Calculated properties

We ran PBE+D3(BJ) on TlGaSeTe in P-6m2 (+3% biaxial strain in the (0001) plane) and found that its volume is 31.3 Å³/atom. We ran PET-MAD-S 1.6 (machine-learned potential) on KBiNb2O6 in P4/mmm, no. 123 and found that its volume is 13.0 Å³/atom.